Calculated properties

Task: estimate the r2SCAN+SOC result for the (001) facet of monoclinic YAgSnTe3 (P21/m, #11) (t_film = 9.4 Å) (remark: doubtful: it includes the strain energy of another functional's geometry).
Answer: E_surf 0.28 J m-2

Q: What does GGA-PBEsol give for the (010) facet of triclinic In2Al2AsSb3 (P1, #1) (t_film = 6.6 Å)?
A: The CBM depth below vacuum is 4.75 eV.

Task: estimate the GGA-PBEsol result for CaFePN (P4/nmm).
Answer: mean atomic volume 13.1 A^3/atom

Task: estimate the GGA-PBEsol result for tetragonal NiAu2Zn3 (P4/mmm, #123).
Answer: bulk modulus B0 151 GPa

Q: What does GGA-PBEsol give for orthorhombic HfCrSi (Pnma, #62)?
A: The mean atomic volume is 14.7 A^3/atom.

Q: What does PBEsol+DMFT give for orthorhombic Hf2CrN3 (Immm, #71)?
A: The highest long-lived on-site d-electron moment in the paramagnetic (PM) phase is 2.128 μ_B and the instantaneous d-shell moment (maximum over sites) is 2.617 μ_B.

Q: What does HSE06 give for orthorhombic Ba4SSe3 (Pmmm, #47)?
A: The theoretical width of the largest electronic gap close to EF is 2.865 eV and the theoretical E_LUMO − E_HOMO is 2.865 eV.

Task: estimate the HSE06 result for monoclinic Sc6P2As3Sb (C2/m, #12).
Answer: theoretical band gap 0.00 eV